Computed values

When P_Si–V_Si in zinc blende GeSi (an ordered alloy, charge 0, spin 1/2, about C1 symmetry, nucleus: Si with 4 Ge at 2.40 to 2.41 Å, 2.41 Å from the atom with the most spin) is calculated with PBEsol on HSE06 geometries (remark: the ground state is unsure), the spin density integrated over the atom's Voronoi cell is 0.041 electrons.

When Ge_Si–V_Si in diamond cubic silicon (charge +1, spin 1/2, about Cs symmetry, nucleus: Si with 4 Si at 2.35 to 2.36 Å, 3.84 Å from the atom with the most spin) is calculated with hybrid DFT (HSE06) (remark: sensitive to the k-mesh), the spin density integrated over the atom's Voronoi cell is 0.037 electrons, the integrated s spin density inside the atomic PAW sphere is 0.003 electrons, the PAW-sphere p spin population of the atom is 0.014 electrons and the integrated d spin density inside the atomic PAW sphere is 0.001 electrons.

We ran hybrid DFT (HSE06) on Ti_Si–V_C in 4H-silicon carbide (4H polytype, charge -1, spin 1/2, on the hexagonal site of C and the quasi-cubic site of Si, about Cs symmetry, nucleus: Si with 3 C at 1.90 to 1.91 Å and 1 Ti at 2.63 Å, 2.63 Å from the atom with the most spin) and found that its spin density integrated over the atom's Voronoi cell is 0.014 electrons, its integrated s spin density inside the atomic PAW sphere is -0.004 electrons, its PAW-sphere p spin population of the atom is -0.008 electrons and its integrated d spin density inside the atomic PAW sphere is 0.006 electrons.

When Fe_Ga in beta-gallium oxide (charge +1, spin 2, on the Ga site with 6 O at a mean 2.00 Å, about C1 symmetry, nucleus: Fe with 6 O at 1.84 to 2.16 Å, part of the defect and with the most spin) is calculated with DD-PBE0 on HSE06 geometries (remark: the ground state is unsure), the spin density integrated over the atom's Voronoi cell is 3.662 electrons.